Relaxed structures from a DFT study of these cases, among others:
- a bilayer of HfSSe (Se-Hf-S from the bottom) on HfSe2 in AbC AbC stacking; sites lettered from the bottom, anions in capitals, strained to a common lattice
- a bilayer of HfSSe (Se-Hf-S from the bottom) on HfSe2 in AbC BcA stacking; sites lettered from the bottom, anions in capitals, strained to a common lattice
- a bilayer of HfSSe (Se-Hf-S from the bottom) on HfSe2 midway between AbC AbC and AbC BcA stacking; sites lettered from the bottom, anions in capitals, strained to a common lattice
- a bilayer of HfSSe (Se-Hf-S from the bottom) on HfSe2 in AbC CaB stacking; sites lettered from the bottom, anions in capitals, strained to a common lattice
- a bilayer of HfSSe (Se-Hf-S from the bottom) on HfSe2 sliding from AbC AbC to AbC BcA stacking; sites lettered from the bottom, anions in capitals, strained to a common lattice
- a bilayer of HfSSe (Se-Hf-S from the bottom) on HfSe2 with its upper layer shifted 1/6 of the cell's long diagonal from AbC CaB stacking; sites lettered from the bottom, anions in capitals, strained to a common lattice
- a bilayer of HfSSe (Se-Hf-S from the bottom) on HfSe2 with its upper layer shifted 5/12 of the cell's long diagonal from AbC CaB stacking; sites lettered from the bottom, anions in capitals, strained to a common lattice
- a bilayer of HfSSe (Se-Hf-S from the bottom) on HfSe2 with its upper layer shifted 7/12 of the cell's long diagonal from AbC CaB stacking; sites lettered from the bottom, anions in capitals, strained to a common lattice

They can include metastable forms, forms that only their symmetry keeps from distorting, and reference structures, such as a clean host or a free molecule. Many lattices were held, and may come from another functional.

A free-standing sheet (2 Hf, 1 S and 3 Se atoms), relaxed in r2SCAN+rVV10:
6
Lattice="3.2185 -1.8582 0 3.2185 1.8582 0 0 0 24" pbc="T T F"
Se 0 0 7.073
Hf 2.146 0 8.646
Se 4.291 0 10.218
Se 4.291 0 13.959
Hf 0 0 15.554
S 2.146 0 16.927

A free-standing sheet (2 Hf, 1 S and 3 Se atoms), relaxed in r2SCAN+rVV10 with the layers' lateral shift held:
6
Lattice="3.2185 -1.8582 0 3.2185 1.8582 0 0 0 24" pbc="T T F"
Se 0.001 0 7.202
Hf 2.148 0 8.775
Se 4.287 0 10.346
Se 5.368 0 13.83
Hf 1.07 0 15.425
S 3.218 0 16.798

A free-standing sheet (2 Hf, 1 S and 3 Se atoms), relaxed in r2SCAN+rVV10:
6
Lattice="3.2185 -1.8582 0 3.2185 1.8582 0 0 0 24" pbc="T T F"
Se 0 0 7.381
Hf 2.146 0 8.955
Se 4.291 0 10.527
Se 0 0 13.65
Hf 2.146 0 15.245
S 4.291 0 16.618

A free-standing sheet (2 Hf, 1 S and 3 Se atoms), relaxed in r2SCAN+rVV10 with the layers' lateral shift held:
6
Lattice="3.2185 -1.8582 0 3.2185 1.8582 0 0 0 24" pbc="T T F"
Se 6.436 0 7.346
Hf 2.145 0 8.919
Se 4.294 0 10.491
Se 0.534 0 13.686
Hf 2.684 0 15.281
S 4.829 0 16.654

A free-standing sheet (2 Hf, 1 S and 3 Se atoms), relaxed in r2SCAN+rVV10 with the layers' lateral shift held:
6
Lattice="3.2185 -1.8582 0 3.2185 1.8582 0 0 0 24" pbc="T T F"
Se 6.436 0 7.297
Hf 2.146 0 8.87
Se 4.292 0 10.443
Se 1.072 0 13.734
Hf 3.219 0 15.33
S 5.365 0 16.703

A free-standing sheet (2 Hf, 1 S and 3 Se atoms), relaxed in r2SCAN+rVV10 with the layers' lateral shift held:
6
Lattice="3.2185 -1.8582 0 3.2185 1.8582 0 0 0 24" pbc="T T F"
Se 0 0 7.293
Hf 2.146 0 8.866
Se 4.291 0 10.439
Se 1.61 0 13.738
Hf 3.754 0 15.334
S 5.901 0 16.706

A free-standing sheet (2 Hf, 1 S and 3 Se atoms), relaxed in r2SCAN+rVV10:
6
Lattice="3.2185 -1.8582 0 3.2185 1.8582 0 0 0 24" pbc="T T F"
Se 0 0 7.305
Hf 2.146 0 8.878
Se 4.291 0 10.451
Se 2.146 0 13.726
Hf 4.291 0 15.322
S 0 0 16.694

A free-standing sheet (2 Hf, 1 S and 3 Se atoms), relaxed in r2SCAN+rVV10 with the layers' lateral shift held:
6
Lattice="3.2185 -1.8582 0 3.2185 1.8582 0 0 0 24" pbc="T T F"
Se -0.001 0 7.187
Hf 2.143 0 8.759
Se 4.295 0 10.331
Se 3.215 0 13.846
Hf 5.367 0 15.44
S 1.073 0 16.813

A free-standing sheet (2 Hf, 1 S and 3 Se atoms), relaxed in rev-vdW-DF2:
6
Lattice="3.2071 -1.8516 0 3.2071 1.8516 0 0 0 24" pbc="T T F"
Se 0 0 7.084
Hf 2.138 0 8.68
Se 4.276 0 10.275
Se 4.276 0 13.908
Hf 0 0 15.529
S 2.138 0 16.916

A free-standing sheet (2 Hf, 1 S and 3 Se atoms), relaxed in rev-vdW-DF2 with the layers' lateral shift held:
6
Lattice="3.2071 -1.8516 0 3.2071 1.8516 0 0 0 24" pbc="T T F"
Se 0.001 0 7.206
Hf 2.141 0 8.802
Se 4.272 0 10.397
Se 5.35 0 13.786
Hf 1.065 0 15.408
S 3.206 0 16.794

A free-standing sheet (2 Hf, 1 S and 3 Se atoms), relaxed in rev-vdW-DF2:
6
Lattice="3.2071 -1.8516 0 3.2071 1.8516 0 0 0 24" pbc="T T F"
Se 0 0 7.39
Hf 2.138 0 8.986
Se 4.276 0 10.583
Se 0 0 13.601
Hf 2.138 0 15.223
S 4.276 0 16.61

A free-standing sheet (2 Hf, 1 S and 3 Se atoms), relaxed in rev-vdW-DF2 with the layers' lateral shift held:
6
Lattice="3.2071 -1.8516 0 3.2071 1.8516 0 0 0 24" pbc="T T F"
Se 6.413 0 7.35
Hf 2.137 0 8.946
Se 4.278 0 10.543
Se 0.532 0 13.641
Hf 2.674 0 15.263
S 4.812 0 16.65

A free-standing sheet (2 Hf, 1 S and 3 Se atoms), relaxed in rev-vdW-DF2 with the layers' lateral shift held:
6
Lattice="3.2071 -1.8516 0 3.2071 1.8516 0 0 0 24" pbc="T T F"
Se 6.413 0 7.3
Hf 2.138 0 8.896
Se 4.277 0 10.492
Se 1.068 0 13.691
Hf 3.207 0 15.314
S 5.346 0 16.7

A free-standing sheet (2 Hf, 1 S and 3 Se atoms), relaxed in rev-vdW-DF2 with the layers' lateral shift held:
6
Lattice="3.2071 -1.8516 0 3.2071 1.8516 0 0 0 24" pbc="T T F"
Se 0 0 7.291
Hf 2.139 0 8.886
Se 4.276 0 10.483
Se 1.604 0 13.7
Hf 3.741 0 15.323
S 5.88 0 16.709

A free-standing sheet (2 Hf, 1 S and 3 Se atoms), relaxed in rev-vdW-DF2:
6
Lattice="3.2071 -1.8516 0 3.2071 1.8516 0 0 0 24" pbc="T T F"
Se 0 0 7.303
Hf 2.138 0 8.898
Se 4.276 0 10.496
Se 2.138 0 13.688
Hf 4.276 0 15.311
S 0 0 16.697

A free-standing sheet (2 Hf, 1 S and 3 Se atoms), relaxed in rev-vdW-DF2 with the layers' lateral shift held:
6
Lattice="3.2071 -1.8516 0 3.2071 1.8516 0 0 0 24" pbc="T T F"
Se -0.001 0 7.188
Hf 2.135 0 8.784
Se 4.28 0 10.38
Se 3.203 0 13.804
Hf 5.349 0 15.425
S 1.07 0 16.811

A free-standing sheet (2 Hf, 1 S and 3 Se atoms), relaxed in optB86b-vdW:
6
Lattice="3.2025 -1.8489 0 3.2025 1.8489 0 0 0 24" pbc="T T F"
Se 0 0 7.079
Hf 2.135 0 8.677
Se 4.27 0 10.274
Se 4.27 0 13.909
Hf 0 0 15.532
S 2.135 0 16.921

A free-standing sheet (2 Hf, 1 S and 3 Se atoms), relaxed in optB86b-vdW with the layers' lateral shift held:
6
Lattice="3.2025 -1.8489 0 3.2025 1.8489 0 0 0 24" pbc="T T F"
Se 0.001 0 7.199
Hf 2.138 0 8.798
Se 4.265 0 10.395
Se 5.342 0 13.788
Hf 1.064 0 15.411
S 3.202 0 16.8

A free-standing sheet (2 Hf, 1 S and 3 Se atoms), relaxed in optB86b-vdW:
6
Lattice="3.2025 -1.8489 0 3.2025 1.8489 0 0 0 24" pbc="T T F"
Se 0 0 7.382
Hf 2.135 0 8.981
Se 4.27 0 10.579
Se 0 0 13.604
Hf 2.135 0 15.228
S 4.27 0 16.617

A free-standing sheet (2 Hf, 1 S and 3 Se atoms), relaxed in optB86b-vdW with the layers' lateral shift held:
6
Lattice="3.2025 -1.8489 0 3.2025 1.8489 0 0 0 24" pbc="T T F"
Se 6.403 0 7.343
Hf 2.134 0 8.941
Se 4.272 0 10.539
Se 0.532 0 13.644
Hf 2.67 0 15.268
S 4.805 0 16.657

A free-standing sheet (2 Hf, 1 S and 3 Se atoms), relaxed in optB86b-vdW with the layers' lateral shift held:
6
Lattice="3.2025 -1.8489 0 3.2025 1.8489 0 0 0 24" pbc="T T F"
Se 6.404 0 7.293
Hf 2.135 0 8.891
Se 4.271 0 10.489
Se 1.067 0 13.694
Hf 3.203 0 15.318
S 5.338 0 16.707

A free-standing sheet (2 Hf, 1 S and 3 Se atoms), relaxed in optB86b-vdW with the layers' lateral shift held:
6
Lattice="3.2025 -1.8489 0 3.2025 1.8489 0 0 0 24" pbc="T T F"
Se 0 0 7.284
Hf 2.136 0 8.882
Se 4.269 0 10.481
Se 1.602 0 13.702
Hf 3.736 0 15.327
S 5.871 0 16.716

A free-standing sheet (2 Hf, 1 S and 3 Se atoms), relaxed in optB86b-vdW:
6
Lattice="3.2025 -1.8489 0 3.2025 1.8489 0 0 0 24" pbc="T T F"
Se 0 0 7.297
Hf 2.135 0 8.894
Se 4.27 0 10.493
Se 2.135 0 13.69
Hf 4.27 0 15.315
S 0 0 16.703

A free-standing sheet (2 Hf, 1 S and 3 Se atoms), relaxed in optB86b-vdW with the layers' lateral shift held:
6
Lattice="3.2025 -1.8489 0 3.2025 1.8489 0 0 0 24" pbc="T T F"
Se -0.001 0 7.182
Hf 2.132 0 8.781
Se 4.274 0 10.378
Se 3.198 0 13.805
Hf 5.341 0 15.428
S 1.068 0 16.817

A free-standing sheet (2 Hf, 1 S and 3 Se atoms), relaxed in LDA:
6
Lattice="3.157 -1.8227 0 3.157 1.8227 0 0 0 24" pbc="T T F"
Se 0 0 7.169
Hf 2.105 0 8.75
Se 4.209 0 10.329
Se 4.209 0 13.849
Hf 0 0 15.455
S 2.105 0 16.83

A free-standing sheet (2 Hf, 1 S and 3 Se atoms), relaxed in LDA with the layers' lateral shift held:
6
Lattice="3.157 -1.8227 0 3.157 1.8227 0 0 0 24" pbc="T T F"
Se 0 0 7.297
Hf 2.107 0 8.877
Se 4.206 0 10.457
Se 5.265 0 13.721
Hf 1.049 0 15.328
S 3.157 0 16.703

A free-standing sheet (2 Hf, 1 S and 3 Se atoms), relaxed in LDA:
6
Lattice="3.157 -1.8227 0 3.157 1.8227 0 0 0 24" pbc="T T F"
Se 0 0 7.499
Hf 2.105 0 9.08
Se 4.209 0 10.663
Se 0 0 13.515
Hf 2.105 0 15.125
S 4.209 0 16.5

A free-standing sheet (2 Hf, 1 S and 3 Se atoms), relaxed in LDA with the layers' lateral shift held:
6
Lattice="3.157 -1.8227 0 3.157 1.8227 0 0 0 24" pbc="T T F"
Se 6.312 0 7.455
Hf 2.104 0 9.036
Se 4.211 0 10.618
Se 0.524 0 13.56
Hf 2.632 0 15.169
S 4.737 0 16.544

A free-standing sheet (2 Hf, 1 S and 3 Se atoms), relaxed in LDA with the layers' lateral shift held:
6
Lattice="3.157 -1.8227 0 3.157 1.8227 0 0 0 24" pbc="T T F"
Se 6.313 0 7.395
Hf 2.105 0 8.975
Se 4.21 0 10.557
Se 1.051 0 13.621
Hf 3.157 0 15.23
S 5.262 0 16.604

A free-standing sheet (2 Hf, 1 S and 3 Se atoms), relaxed in LDA with the layers' lateral shift held:
6
Lattice="3.157 -1.8227 0 3.157 1.8227 0 0 0 24" pbc="T T F"
Se -0.001 0 7.378
Hf 2.105 0 8.958
Se 4.209 0 10.54
Se 1.579 0 13.637
Hf 3.683 0 15.247
S 5.788 0 16.621

A free-standing sheet (2 Hf, 1 S and 3 Se atoms), relaxed in LDA:
6
Lattice="3.157 -1.8227 0 3.157 1.8227 0 0 0 24" pbc="T T F"
Se 0 0 7.384
Hf 2.105 0 8.964
Se 4.209 0 10.547
Se 2.105 0 13.631
Hf 4.209 0 15.241
S 0 0 16.615

A free-standing sheet (2 Hf, 1 S and 3 Se atoms), relaxed in LDA with the layers' lateral shift held:
6
Lattice="3.157 -1.8227 0 3.157 1.8227 0 0 0 24" pbc="T T F"
Se 0 0 7.273
Hf 2.102 0 8.853
Se 4.212 0 10.433
Se 3.155 0 13.745
Hf 5.264 0 15.352
S 1.052 0 16.727

A free-standing sheet (2 Hf, 1 S and 3 Se atoms), relaxed in r2SCAN+rVV10 with the layers' lateral shift held:
6
Lattice="3.2185 -1.8582 0 3.2185 1.8582 0 0 0 24" pbc="T T F"
Se 3.218 1.856 7.259
Hf 2.146 -0.001 8.831
Se 4.292 0.004 10.403
Se 1.072 0.461 13.774
Hf 3.219 0.466 15.369
S 5.364 0.466 16.742
